Simulation summary

| formula | case | theory | remark | result |
|---|---|---|---|---|
| H-terminated Si(111) with an additional 5.2 H per nm² | recoil ejection of H from the surface, outward normal impulse on an outermost hydrogen atom bound to 1 surface silicon atom, 1.15 nm² simulation cell at 0 K | PBEsol on r²SCAN geometries | the same calculation in r2SCAN missed its lab check on differences between elements' cohesive energies | unrelaxed removal energy of neutral H (all atoms fixed) 3.85 eV |
| rearranged form of bare monoclinic HfO2(001), then modified (added HCl: 0.9 per nm²) | recoil ejection of HfCl from the surface, outward-normal kick to the whole HfCl group incl. shared ligands, 5 Hf-O and 1 Cl-Hf bonds to the surface, Hf 1.97 Å below the highest atom, 1.06 nm² cell, 0 K | PBEsol on r²SCAN geometries | not checked against measurements | energy cost of removing a neutral HfCl group with both fragment and surface held rigid 21.03 eV |